Simulation summary

formula & symmetry & system & observed & theory & remark & result \\
\hline
Ni2PdCo2Fe5 & P4/mmm, #123 & uniaxially strained by +1.5% along [001] & - & DFT (PBE) & doubtful & strain energy 0.889 meV per atom; stress along the uniaxial loading direction (positive for tension) 0.821 GPa \\
ZnHg2Pd & Pmm2, #25 & (001) in-plane biaxial strain of +3%, no out-of-plane cell relaxation & - & DFT (PBE) & - & average DOS within approximately ±0.2 eV of the Fermi level 0.363 states/eV per atom \\
cadmium sulfide (CdS) & P6_3mc, #186 & - & CdS (sphalerite, F-43m): band gap = 2.42 eV (298 K) & HSE06 hybrid DFT & - & computed VBM–CBM gap 2.3 eV \\
ordered Ga1.5Al0.5O3 & Cm, #8 & uniaxially strained by +1% along [001] & - & DFT (PBEsol) & - & strain energy 0.704 meV per atom; stress along the uniaxial loading direction (positive for tension) 2.296 GPa \\
cuprite cuprous oxide & - & - & - & revPBE & - & minimum optical phonon frequency ω_min at the Γ point (imaginary modes negative) 74.75 cm^-1 \\
Co3Mn & C2/m, #12 & - & - & DFT (PBE) & - & atomic volume 11 A^3/atom \\
chromium nitride (CrN) & I4/mmm, #139 & - & CrN (Fm-3m): formation enthalpy = -123.4 kJ/mol & SevenNet-l3i5 (machine-learned potential) & doubtful: it includes the strain energy of another functional's geometry & ΔEf -0.3 eV/atom \\
ordered Si0.5Ge0.5 & P-6m2, #187 & +0.8% equibiaxial strain in (0001) & - & r2SCAN meta-GGA & - & strain energy 1.817 meV per atom; mean in-plane normal stress in the tension-positive convention 1.682 GPa \\
Li2TaSbO6 & R-3 & - & - & LAK & - & computed VBM–CBM gap 3.9 eV \\
CsCl-type ZrCu & - & +2% equibiaxial strain in (111) & - & DFT (PBE) & - & average DOS within approximately ±0.2 eV of the Fermi level 1.441 states/eV per atom; average electron speed at the Fermi level 2.815 10⁵ m/s; strain energy 7.666 meV per atom; mean in-plane normal stress in the tension-positive convention 3.450 GPa \\
ordered Cd0.5Zn0.5S & P-4m2, #115 & - & - & BLYP & - & ΔEf -0.8 eV/atom \\
ordered Hf0.5Ti0.5SnS4 & C2/m, #12 & - & - & AM05 & - & computed VBM–CBM gap 0.1 eV \\
Hf2TiO6 & P-3m1 & - & - & DFT (PBEsol) & - & computed VBM–CBM gap 1.9 eV \\
defect chalcopyrite Al2CdTe4 & - & uniaxially strained by -2% along [100] & - & MACE-MPA-0 (machine-learned potential) & - & atomic volume 34 A^3/atom \\
AlBNSb & P-6m2, #187 & - & - & PET-MAD-S 1.6+D3(BJ) (machine-learned potential) & - & Voigt–Reuss–Hill shear modulus 41.42 GPa; VRH-averaged elastic modulus E 104.4 GPa; C11 347.6 GPa; C12 147.2 GPa; C13 8.30 GPa; C33 29.91 GPa \\
WVN2 & Pmm2, #25 & +2.4% equibiaxial strain in (001) & - & DFT (PBEsol) & - & average DOS within approximately ±0.2 eV of the Fermi level 0.490 states/eV per atom; strain energy 27.41 meV per atom; mean in-plane normal stress in the tension-positive convention 19.25 GPa \\
ordered CuIn0.5Al0.5O2 & P-3m1, #164 & same cell size and shape as Cu2GaAlO4 & - & PBE+U & - & electron band mass 0.43 m0 \\
ordered Ge0.25Si0.75 & P3m1, #156 & -1.5% equibiaxial strain in (0001) & - & CHGNet 0.3.0 (machine-learned potential) & - & minimum optical phonon frequency ω_min at the Γ point (imaginary modes negative) 93.88 cm^-1 \\
HfMnO3 & R-3, #148 & - & - & DFT (PBE) & - & atomic volume 12 A^3/atom \\
ordered Sn0.5Ge0.5O2 & I4_1md, #109 & +1.5% equibiaxial strain in (001) & - & DFT (PBEsol) & doubtful & static relative permittivity 20 \\
CuCo7 & P4/mmm & -1.5% biaxial strain in the (001) plane & - & DFT (PBE) & - & unit-cell parameter a 2.454 angstrom; lattice constant c 14.45 angstrom; density ρ 9.082 g cm⁻³; mean distance to the closest neighbouring atom 2.454 angstrom; smallest first-neighbour distance of cobalt 2.454 angstrom; first-shell Co bond distance (max.) 2.574 angstrom \\
ordered ZnS0.5Se0.5 & F-43m, #216 & - & - & PET-MAD-S 1.6 (machine-learned potential) & - & E − E(R3m ordering) -0.132 meV per atom \\
V4Pb3BaO12 & R-3, #148 & - & - & PBE+U & - & ΔEf -2.3 eV/atom \\
Cd3BeS2Se2 & P3m1, #156 & - & - & revPBE & - & computed direct gap Eg,dir 0.913 eV \\